First-principles data

* Pb$_3$Sn$_3$S$_2$Se$_4$ (No. 164), +2.25% strain along [1$\bar{1}$00], no Poisson relaxation: r2SCAN calculated bandgap 0.00 eV